First-principles data

Compound	Case	Theory	Remark	Result
amorphous In-Ga-Zn-O (In:Ga:Zn = 3:1:1)	O atom (bonded to 1 In and 2 Ga; 3.64 Å from the defect) at interstitial H (charge -1; as a hydroxyl; nearest metals Ga at 2.4 Å, Ga at 2.4 Å, In at 3.0 Å, In at 3.0 Å and Zn at 3.3 Å)	HSE06 on r2SCAN geometries	such values missed their lab check; a learned potential made the glass; metals trap two of the electrons, and in HSE06 such forms are almost never as stable as charge +1; includes a lasting rearrangement of the glass	¹⁷O NMR quadrupolar coupling parameter C_Q 6.00 MHz
amorphous In-Ga-Zn oxide (In:Ga:Zn = 3:2:1)	O atom (bonded to 4 In at 2.08 to 2.18 Å), defect-free, quenched sample 8	r2SCAN	such values missed their lab check; a learned potential made the glass	¹⁷O NMR quadrupolar coupling parameter C_Q -1.95 MHz; asymmetry ηQ of the quadrupole coupling tensor 0.76
amorphous In-Ga-O with In:Ga = 1:5	O atom (neighbours Ga at 1.90 Å (which has 4 O), Ga at 1.90 Å (3 O), Ga at 1.97 Å (5 O); 2.42 Å from the defect) at an O vacancy holding one H (charge -1; as H on metal; the missing O was bonded to 3 Ga; nearest metals Ga at 1.7 Å, Ga at 1.8 Å, Ga at 2.2 Å, In at 3.2 Å and Ga at 3.4 Å)	r2SCAN	such values missed their lab check; a learned potential made the glass; metals trap two of the electrons, and in HSE06 such forms are almost never as stable as charge +1	¹⁷O NMR quadrupolar coupling parameter C_Q 6.31 MHz; asymmetry ηQ of the quadrupole coupling tensor 0.67
amorphous In-Zn-O with In:Zn = 1:5	O atom (bonded to 1 In and 2 Zn at 1.93 to 1.98 Å), quenched sample no. 5, free of defects	HSE06 on r2SCAN geometries	such values missed their lab check; a learned potential made the glass	¹⁷O NMR quadrupolar coupling parameter C_Q -4.06 MHz
amorphous In-Ga-Zn-O (In:Ga:Zn = 1:3:6)	O atom (bonded to 1 Ga and 3 Zn; 2.86 Å from the defect) at an O vacancy holding one H (charge +1; as H on metal; the missing O was bonded to 2 Ga and 1 Zn; nearest metals Ga at 1.8 Å, Ga at 1.8 Å, Zn at 2.6 Å, Zn at 3.2 Å and Ga at 3.4 Å)	HSE06 on r2SCAN geometries	such values missed their lab check; a learned potential made the glass; the sign means little, as η is near 1	¹⁷O NMR quadrupolar coupling parameter C_Q -3.75 MHz
amorphous In-Ga-Zn-O (In:Ga:Zn = 2:3:1)	O atom (bonded to 1 In and 2 Ga; to 2 In and 2 Ga without the defect; 2.95 Å from the defect) at an O vacancy (charge +2; the missing O was bonded to 1 In and 2 Ga; nearest metals Ga at 1.9 Å, In at 2.0 Å, Ga at 2.2 Å, In at 2.9 Å and Ga at 3.6 Å)	HSE06 on r2SCAN geometries	such values missed their lab check; a learned potential made the glass; includes a lasting rearrangement of the glass	¹⁷O NMR quadrupolar coupling parameter C_Q 4.44 MHz
amorphous Ga-Zn oxide (Ga:Zn = 5:1)	O atom (bonded to 3 Ga at 1.81 to 2.23 Å), defect-free, quenched sample 6	r2SCAN	such values missed their lab check; a learned potential made the glass	¹⁷O NMR quadrupolar coupling parameter C_Q 5.34 MHz; asymmetry ηQ of the quadrupole coupling tensor 0.22
non-crystalline Ga2O3	O atom (bonded to 3 Ga; 2.45 Å from the defect) at an O vacancy (charge 0; the missing O was bonded to 3 Ga; nearest metals Ga at 1.4 Å, Ga at 1.7 Å, Ga at 2.5 Å, Ga at 3.3 Å and Ga at 3.4 Å)	r2SCAN	such values missed their lab check; a learned potential made the glass	¹⁷O NMR quadrupolar coupling parameter C_Q 6.27 MHz; asymmetry ηQ of the quadrupole coupling tensor 0.69
amorphous Ga-Zn-O with Ga:Zn = 1:2	O atom (bonded to 1 Ga and 3 Zn; 2.74 Å from the defect) at an O vacancy holding one H (charge -1; as H on metal; the missing O was bonded to 1 Ga and 3 Zn; nearest metals Ga at 1.8 Å, Zn at 2.1 Å, Zn at 2.2 Å, Zn at 2.8 Å and Zn at 3.2 Å)	LAK on r2SCAN geometries	such values missed their lab check; a learned potential made the glass; metals trap two of the electrons, and in HSE06 such forms are almost never as stable as charge +1	¹⁷O NMR quadrupolar coupling parameter C_Q 2.72 MHz
amorphous In-Ga-Zn-O (In:Ga:Zn = 5:1:6)	O atom (bonded to 2 In and 1 Zn; 3.39 Å from the defect) at two interstitial H from a split H2 (charge 0; as one H on metal and a hydroxyl; the metals nearest to either H are Zn at 1.7 Å, Zn at 1.8 Å, In at 2.7 Å, Zn at 2.7 Å and Zn at 2.7 Å)	r2SCAN	such values missed their lab check; a learned potential made the glass	¹⁷O NMR quadrupolar coupling parameter C_Q 5.44 MHz; asymmetry ηQ of the quadrupole coupling tensor 0.35
amorphous In-Ga-Zn oxide (In:Ga:Zn = 1:1:2)	O atom (neighbours Ga at 1.80 Å (which has 4 O), Ga at 1.87 Å (4 O), In at 2.13 Å (6 O); 2.96 Å from the defect) at an O vacancy holding one H (charge +1; as H on metal; the missing O was bonded to 1 Ga and 3 Zn; nearest metals Zn at 1.8 Å, Zn at 1.8 Å, Zn at 2.2 Å, Ga at 2.7 Å and Zn at 3.3 Å)	r2SCAN	such values missed their lab check; a learned potential made the glass	¹⁷O NMR quadrupolar coupling parameter C_Q 5.54 MHz; asymmetry ηQ of the quadrupole coupling tensor 0.46
amorphous In-Zn-O with In:Zn = 1:2	O atom (bonded to 2 In and 2 Zn at 1.92 to 2.25 Å), quenched sample no. 6, free of defects	HSE06 on r2SCAN geometries	such values missed their lab check; a learned potential made the glass; the sign means little, as η is near 1	¹⁷O NMR quadrupolar coupling parameter C_Q -1.61 MHz
amorphous Ga-Zn oxide (Ga:Zn = 1:5)	O atom (bonded to 4 Zn; 2.72 Å from the defect) at interstitial H (charge -1; as H on metal; nearest metals Zn at 1.6 Å, Zn at 1.8 Å, Zn at 3.0 Å, Zn at 3.0 Å and Zn at 3.2 Å)	LAK on r2SCAN geometries	such values missed their lab check; a learned potential made the glass; usually not the lowest form at this charge	¹⁷O NMR quadrupolar coupling parameter C_Q 1.54 MHz
amorphous In-Ga oxide (In:Ga = 1:2)	O atom (bonded to 2 In and 2 Ga at 1.93 to 2.25 Å), defect-free, quenched sample 6	HSE06 on r2SCAN geometries	such values missed their lab check; a learned potential made the glass	¹⁷O NMR quadrupolar coupling parameter C_Q 3.13 MHz
amorphous In-Ga-Zn oxide (In:Ga:Zn = 1:4:1)	O atom (bonded to 1 In and 2 Ga at 1.86 to 2.06 Å), defect-free, quenched sample 3	HSE06 on r2SCAN geometries	such values missed their lab check; a learned potential made the glass	¹⁷O NMR quadrupolar coupling parameter C_Q 4.42 MHz
amorphous In-Ga-O with In:Ga = 3:1	O atom (bonded to 4 In; 3.02 Å from the defect) at an O vacancy (charge +2; the missing O was bonded to 4 In; nearest metals In at 2.1 Å, In at 2.2 Å, In at 2.4 Å, In at 2.6 Å and In at 3.5 Å)	LAK on r2SCAN geometries	such values missed their lab check; a learned potential made the glass; the structure isn't a minimum in HSE06	¹⁷O NMR quadrupolar coupling parameter C_Q -1.84 MHz
amorphous In-Ga-O with In:Ga = 2:1	O atom (bonded to 4 In; 2.29 Å from the defect) at an O vacancy (charge +2; the missing O was bonded to 2 In and 1 Ga; nearest metals Ga at 2.0 Å, In at 2.0 Å, In at 2.5 Å, In at 3.4 Å and In at 3.4 Å)	LAK on r2SCAN geometries	such values missed their lab check; a learned potential made the glass	¹⁷O NMR quadrupolar coupling parameter C_Q -1.80 MHz
amorphous InGaZnO4 (cooled at 270 K/ps)	O atom (bonded to 3 In; 3.19 Å from the defect) at an O vacancy with one H 4.0 Å away (charge -1; as H on metal; the missing O was bonded to 2 In and 1 Ga; the metals nearest to the vacant site are Zn at 1.7 Å, In at 2.0 Å, In at 2.5 Å, Zn at 3.0 Å and Ga at 3.5 Å)	LAK on r2SCAN geometries	such values missed their lab check; a learned potential made the glass; it may ionize in a larger cell; metals trap two of the electrons, and in HSE06 such forms are almost never as stable as charge +1	¹⁷O NMR quadrupolar coupling parameter C_Q 3.35 MHz
amorphous In-Zn oxide (In:Zn = 2:1)	O atom (bonded to 3 In and 1 Zn at 2.05 to 2.34 Å), defect-free, quenched sample 8	r2SCAN	such values missed their lab check; a learned potential made the glass	¹⁷O NMR quadrupolar coupling parameter C_Q -3.52 MHz; asymmetry ηQ of the quadrupole coupling tensor 0.30
amorphous In-Ga-Zn-O (In:Ga:Zn = 4:1:1)	O atom (bonded to 2 In and 1 Ga; 3.38 Å from the defect) at an O vacancy (charge +2; the missing O was bonded to 2 In and 1 Zn; nearest metals Zn at 1.9 Å, In at 1.9 Å, In at 2.3 Å, In at 3.1 Å and In at 3.2 Å)	LAK on r2SCAN geometries	such values missed their lab check; a learned potential made the glass	¹⁷O NMR quadrupolar coupling parameter C_Q 5.05 MHz
amorphous Ga-Zn-O with Ga:Zn = 1:1	O atom (bonded to 1 Ga and 3 Zn; to 1 Ga and 2 Zn without the defect; 3.03 Å from the defect) at an O vacancy with one H 3.9 Å away (charge -1; as H on metal; the missing O was bonded to 3 Ga; the metals nearest to the vacant site are Ga at 1.3 Å, Ga at 1.5 Å, Zn at 1.8 Å, Zn at 3.2 Å and Zn at 3.3 Å)	LAK on r2SCAN geometries	such values missed their lab check; a learned potential made the glass; metals trap two of the electrons	¹⁷O NMR quadrupolar coupling parameter C_Q 3.84 MHz
amorphous In-Ga-Zn-O (In:Ga:Zn = 10:1:1)	O atom (bonded to 2 In, 1 Ga and 1 Zn; 3.49 Å from the defect) at an O vacancy holding one H (charge +1; as H on metal; the missing O was bonded to 2 In and 1 Ga; nearest metals In at 1.8 Å, In at 2.2 Å, Ga at 2.8 Å, In at 3.2 Å and In at 3.6 Å)	HSE06 on r2SCAN geometries	such values missed their lab check; a learned potential made the glass	¹⁷O NMR quadrupolar coupling parameter C_Q 3.94 MHz
amorphous In-Ga-Zn-O (In:Ga:Zn = 1:1:4)	O atom (bonded to 4 Zn; 2.59 Å from the defect) at interstitial H (charge -1; as H on metal; nearest metals Zn at 1.8 Å, Ga at 1.8 Å, Zn at 2.2 Å, Zn at 2.5 Å and Zn at 2.7 Å)	HSE06 on r2SCAN geometries	such values missed their lab check; a learned potential made the glass; usually not the lowest form at this charge	¹⁷O NMR quadrupolar coupling parameter C_Q 1.67 MHz
amorphous In-Ga oxide (In:Ga = 1:1)	O atom (bonded to 3 In and 1 Ga; to 1 In and 2 Ga without the defect; 2.32 Å from the defect) at an O vacancy (charge +2; the missing O was bonded to 1 In and 2 Ga; nearest metals Ga at 2.1 Å, In at 2.3 Å, Ga at 2.4 Å, Ga at 3.0 Å and In at 3.5 Å)	LAK on r2SCAN geometries	such values missed their lab check; a learned potential made the glass	¹⁷O NMR quadrupolar coupling parameter C_Q 3.57 MHz
non-crystalline In2O3	O atom (of a hydroxyl; neighbours In at 2.34 Å (which has 6 O), In at 2.37 Å (6 O), In at 2.38 Å (5 O), In at 2.48 Å (6 O); H at 0.983 Å; 0.98 Å from the defect) at interstitial H (charge -1; as a hydroxyl; nearest metals In at 2.4 Å, In at 2.6 Å, In at 2.6 Å, In at 2.9 Å and In at 2.9 Å)	r2SCAN	such values missed their lab check; a learned potential made the glass; it may ionize in a larger cell; metals trap two of the electrons, and in HSE06 such forms are almost never as stable as charge +1; includes a lasting rearrangement of the glass	¹⁷O NMR quadrupolar coupling parameter C_Q -3.69 MHz; asymmetry ηQ of the quadrupole coupling tensor 0.42
amorphous In-Ga-Zn-O (In:Ga:Zn = 2:1:3)	O atom (bonded to 1 In and 2 Zn; 3.13 Å from the defect) at interstitial H (charge +1; as a hydroxyl; nearest metals In at 2.5 Å, Zn at 2.6 Å, In at 2.6 Å, Zn at 2.7 Å and Zn at 2.8 Å)	LAK on r2SCAN geometries	such values missed their lab check; a learned potential made the glass	¹⁷O NMR quadrupolar coupling parameter C_Q 3.68 MHz
amorphous In-Ga-Zn-O (In:Ga:Zn = 1:3:2)	O atom (neighbours Ga at 1.93 Å (which has 4 O), Ga at 1.93 Å (4 O), Zn at 1.99 Å (4 O), Zn at 2.16 Å (4 O); 1.76 Å from the defect) at an O vacancy (charge +2; the missing O was bonded to 1 In, 1 Ga and 2 Zn; nearest metals Ga at 2.0 Å, Zn at 2.1 Å, Zn at 2.5 Å, In at 2.7 Å and Ga at 3.5 Å)	LAK on r2SCAN geometries	such values missed their lab check; a learned potential made the glass; includes a lasting rearrangement of the glass	¹⁷O NMR quadrupolar coupling parameter C_Q -3.49 MHz; asymmetry ηQ of the quadrupole coupling tensor 0.80
amorphous Ga-Zn-O with Ga:Zn = 2:1	O atom (bonded to 2 Ga and 1 Zn at 1.83 to 1.90 Å), quenched sample no. 4, free of defects	r2SCAN	such values missed their lab check; a learned potential made the glass	¹⁷O NMR quadrupolar coupling parameter C_Q 4.87 MHz; asymmetry ηQ of the quadrupole coupling tensor 0.27
amorphous In-Ga-Zn-O (In:Ga:Zn = 1:2:1)	O atom (bonded to 3 In and 1 Ga at 1.84 to 2.34 Å), quenched sample no. 6, free of defects	HSE06 on r2SCAN geometries	such values missed their lab check; a learned potential made the glass	¹⁷O NMR quadrupolar coupling parameter C_Q 3.13 MHz
amorphous In-Zn-O with In:Zn = 5:1	O atom (bonded to 3 In and 1 Zn at 1.91 to 2.26 Å), quenched sample no. 6, free of defects	HSE06 on r2SCAN geometries	such values missed their lab check; a learned potential made the glass	¹⁷O NMR quadrupolar coupling parameter C_Q -1.89 MHz